{"formula": "Y3PdZn2", "sg": "P-3m1", "xc": "r2SCAN", "calculated energy gap [eV]": 0.0}
{"formula": "InOF", "sg": "P41212", "xc": "HSE06", "calculated energy gap [eV]": 3.2}